CrMo$_{3}$O$_{12}$ (space group #6) was studied in rev-vdW-DF2, where its average of the 5 shortest interatomic distances from the Cr site equals 1.836 Å.